First-principles data

With HSE06, we obtain for Ta incorporated on the Al sublattice in α-Al2O3 (space group R-3c, #167) (charge -1, spin 3/2, about C3 symmetry, nucleus: Al with 6 O at 1.81 to 1.98 Å, 3.55 Å from the atom with the most spin, mean of 3 alike) (remark: the isotropic part lacks core polarization) a smallest-magnitude principal component of A(²⁷Al) of 7.45 MHz, an intermediate-magnitude principal value of the ²⁷Al hyperfine tensor of 7.57 MHz and a principal ²⁷Al hyperfine coupling of largest magnitude of 9.23 MHz.

With HSE06, we obtain for B on Al's site next to Hf on Al's site in wurtzite AlN (space group P63mc) (charge 0, spin 1/2, about C1 symmetry, nucleus: Al with 4 N at 1.85 to 1.90 Å, 3.26 Å from the atom with the most spin) (remark: the isotropic part lacks core polarization) a smallest-magnitude principal component of A(²⁷Al) of 45.9 MHz, an intermediate-magnitude principal value of the ²⁷Al hyperfine tensor of 46.1 MHz and a principal ²⁷Al hyperfine coupling of largest magnitude of 53.3 MHz.

With HSE06, we obtain for Al on Si's site next to a vacancy of O in ZrSiO4 (space group I41/amd) (charge +2, spin 1/2, about C1 symmetry, nucleus: Al with 4 O at 1.69 to 1.85 Å, part of the defect, 2.83 Å from the atom with the most spin) (remark: the isotropic part lacks core polarization) a smallest-magnitude principal component of A(²⁷Al) of -0.77 MHz, an intermediate-magnitude principal value of the ²⁷Al hyperfine tensor of -0.79 MHz and a principal ²⁷Al hyperfine coupling of largest magnitude of 1.52 MHz.